Computed values

- trigonal Ag1 Np1 O6 Ti1 (space group P-31c, trigonal): r²SCAN field gradient Vzz (O) -2.74 ×10²¹ V/m², field gradient's asymmetry (O) 0.76, quadrupole coupling size (O) 1.69 MHz, highest NQR line (O) 0.466 MHz
- triclinic C16H20MnN6O8 (space group P-1, triclinic): r2SCAN+rVV10 field gradient Vzz (Mn) -4.76 ×10²¹ V/m², field gradient's asymmetry (Mn) 0.18, quadrupole coupling size (Mn) 38.0 MHz, highest NQR line (Mn) 11.3 MHz
- Mo2Ni3Si (space group Amm2): r²SCAN field gradient Vzz (Si) 2.22 ×10²¹ V/m², field gradient's asymmetry (Si) 0.14
- hexagonal Ga1 N2 Sn1 Ti4 (space group P-6m2, hexagonal): r²SCAN field gradient Vzz (N) 0.09 ×10²¹ V/m², field gradient's asymmetry (N) 0.00, quadrupole coupling size (N) 0.043 MHz, highest NQR line (N) 0.033 MHz
- tetragonal K3 Nb1 O8 (space group I-42m, tetragonal): r²SCAN field gradient Vzz (Nb) -13.4 ×10²¹ V/m², field gradient's asymmetry (Nb) 0.00, quadrupole coupling size (Nb) 104 MHz, highest NQR line (Nb) 17.3 MHz
- orthorhombic Co1 Cu1 Ni1 Se4 (space group Imma, orthorhombic): r²SCAN field gradient Vzz (Cu) 0.54 ×10²¹ V/m², field gradient's asymmetry (Cu) 0.63, quadrupole coupling size (Cu) 2.89 MHz, highest NQR line (Cu) 1.54 MHz, field gradient Vzz (Ni) -2.15 ×10²¹ V/m², field gradient's asymmetry (Ni) 0.22
- tetragonal In15 Mg1 Sn4 (space group P4/mmm, tetragonal): r²SCAN field gradient Vzz (Mg) 0.19 ×10²¹ V/m², field gradient's asymmetry (Mg) 0.00, quadrupole coupling size (Mg) 0.898 MHz, highest NQR line (Mg) 0.269 MHz
- TiNi14Ga (space group P4/mmm): r²SCAN field gradient Vzz (Ti) -1.58 ×10²¹ V/m², field gradient's asymmetry (Ti) 0.00, quadrupole coupling size (Ti) 9.45 MHz, highest NQR line (Ti) 2.03 MHz, field gradient Vzz (Ga) 0.16 ×10²¹ V/m², field gradient's asymmetry (Ga) 0.00
- cubic O6 Ra2 Sc1 Ta1 (space group Fm-3m, cubic): r²SCAN field gradient Vzz (Ra) 0.00 ×10²¹ V/m², field gradient Vzz (Sc) 0.00 ×10²¹ V/m², field gradient Vzz (Ta) 0.00 ×10²¹ V/m², field gradient Vzz (O) 1.39 ×10²¹ V/m², field gradient's asymmetry (O) 0.00, quadrupole coupling size (O) 0.860 MHz
- orthorhombic Au3 Mg2 Pd3 (space group Pmmm, orthorhombic): r²SCAN field gradient Vzz (Mg) 0.23 ×10²¹ V/m², field gradient's asymmetry (Mg) 0.76, quadrupole coupling size (Mg) 1.12 MHz, highest NQR line (Mg) 0.309 MHz
- orthorhombic Ba4 P1 S2 (space group Cmcm, orthorhombic): r2SCAN+rVV10 field gradient Vzz (P) -3.68 ×10²¹ V/m², field gradient's asymmetry (P) 0.83, field gradient Vzz (S) -0.18 ×10²¹ V/m², field gradient's asymmetry (S) 0.96, quadrupole coupling size (S) 0.310 MHz, highest NQR line (S) 0.177 MHz
- triclinic Cs1 Ga1 H3 (space group P-1, triclinic): r²SCAN field gradient Vzz (Cs) 6.08 ×10²¹ V/m², field gradient's asymmetry (Cs) 0.23, quadrupole coupling size (Cs) 0.505 MHz, highest NQR line (Cs) 0.108 MHz, field gradient Vzz (Ga) -4.77 ×10²¹ V/m², field gradient's asymmetry (Ga) 0.54